Nb5Se4 (space group I4/m, No. 87) was studied in r2SCAN+rVV10, where its atomic volume equals 18.7 A^3/atom. SrTiO2 (space group I4/mmm, No. 139) was studied in r2SCAN+U, where its net magnetic moment μ equals 0.00 μ_B/atom.